ωB97M-V/SMD//B3LYP-D4 with no outer waters run on uncharged aqueous species [ReO3(C4H5O6)(H2O)], distorted octahedral, singlet, ligand bound by 1 alcohol O and 1 carboxyl O, protonated at alcohol O and carboxyl O ×2; ligand, in any protonation state: L-tartrate finished: IAO partial charge of Re = 2.19 e, net IAO charge of the L-tartrate ligand = -0.31 e, q_IAO(H2O ligand) = 0.09 e, mean intrinsic atomic orbital (IAO) charge per oxo group = -0.66 e, maximum hydrogen IAO charge = 0.452 e